## Cs$_4$CrSe$_3$S (Cm)
r2SCAN results
formation energy from the elements: -1.19 eV atom⁻¹

## Ti$_3$NiS$_6$ (R$\bar{3}$)
GFN1-xTB (tight binding) results
density of states within about 0.4 eV of the Fermi energy: 1.998 states/eV per atom

## lutetium digermanate (110) (C2/m), 10.7 Å slab
HSE06 results
E$_{vac}$ − E$_{CBM}$: 2.62 eV

## ThNAt (P4/nmm)
rVV10 results
hole effective mass (harmonic mean over directions): 0.398 mₑ
shear modulus (VRH average): 25.74 GPa
Hill-averaged Young's modulus: 63.39 GPa
single-crystal elastic constant C11: 129.3 GPa
single-crystal elastic constant C12: 34.87 GPa

## ScZr$_2$Co (Pnma)
PET-OMAD-S (machine-learned potential) results
volume: 19.3 Å3/atom

## Ni$_5$Al (Cmmm), gallium-for-aluminum substitution (GaAl), 1 out of 6
HSE06 results
density of states within about 0.4 eV of the Fermi energy: 0.278 states/eV per atom
spin polarization near the Fermi level: -18.24 %
total spin moment per cell: 18.12 μ_B
largest local magnetic moment (spin contribution): 0.809 μ_B

## Mg4PtSi2 (R-3m), (11-20) surface, 6.6 Å film
r2SCAN+SOC results
work function Φ: 3.95 eV

## LaPtAuSi$_2$ (100) (P4/nmm), 6.5 Å slab
HISS+SOC results
work function Φ: 4.14 eV

## Fe2NiAs (I4/mmm)
TM results
calculated bandgap energy: 0.00 eV

## ScAl$_3$Ge$_2$Se$_2$ (I4/mmm)
r2SCAN results
volume: 19.7 Å3/atom

## NiCu$_2$Zn$_3$ (101) (P4/mmm), 10.4 Å slab
vdW-DF3-opt1 results
work function Φ: 4.56 eV

## Ti$_5$NiGa$_4$ (P4/mmm)
MACE-MPA-0 (machine-learned potential) results
single-crystal elastic constant C44: 95.06 GPa
Poisson's ratio (Hill): 0.288
v$_L$ (polycrystal): 5.745 km/s
transverse elastic wave velocity in the polycrystal: 3.135 km/s
Debye characteristic temperature from elastic data: 420.2 K

## K$_2$AuAsS$_4$ (P2$_1$/m)
HSE06 results
calculated widest band gap in the vicinity of the Fermi level: 1.927 eV
calculated HOMO-LUMO gap: 1.927 eV

## HgZn$_3$S$_3$Te (P3m1)
EV93 results
calculated bandgap energy: 0.40 eV

## Fe$_3$Co$_2$Ni (110) (P4mm), 5.2 Å slab
PBEsol results
work function Φ: 4.79 eV

## HfRhAs (P-62m), (10-10) surface, 5.7 Å film
r2SCAN results
γ$_{surf}$: 1.93 J/m^2

## ZrSe3 (P21/m), Te substituting for Zr, 1 in 8
HSE06 results
calculated widest band gap in the vicinity of the Fermi level: 1.121 eV
calculated HOMO-LUMO gap: 1.121 eV
lab value: undoped ZrSe3 (ZrSe3 type, P21/m): optical gap = 1.25 eV

## FeAl$_6$Si$_2$ (10$\bar{1}$0) (P$\bar{6}$2m), 5.8 Å slab
PBEsol results
work function Φ: 4.24 eV

## MgNi6As4 (P-6m2)
LAK results
remark: doubtful: it includes the strain energy of another functional's geometry
formation energy from the elements: -0.22 eV atom⁻¹

## Ti3Pd4 (R-3), Cu substituting for Pd (8-fold site), 1 in 16
HISS results
density of states within about 0.4 eV of the Fermi energy: 0.495 states/eV per atom

## IrRh$_3$, slab model of the (111) surface, thickness ≈ 11 Å
r2SCAN results
work function Φ: 5.25 eV

## Ag2PbMnCl6 (R-3)
PET-OMat-S (machine-learned potential) results
single-crystal elastic constant C44: 6.04 GPa
Poisson's ratio (Hill): 0.417
v$_L$ (polycrystal): 2.973 km/s
transverse elastic wave velocity in the polycrystal: 1.122 km/s
Debye characteristic temperature from elastic data: 126.7 K

## Ca$_3$Mg$_2$Al (P2/m), neutral antisite magnesium on the aluminum sublattice (MgAl), periodic cell with 48 atoms
rMS-RPBEl results
density of states within about 0.4 eV of the Fermi energy: 0.666 states/eV per atom

## Co$_3$Cu$_5$ (11$\bar{2}$0) (R$\bar{3}$m), 6.2 Å slab
r2SCAN results
work function Φ: 4.44 eV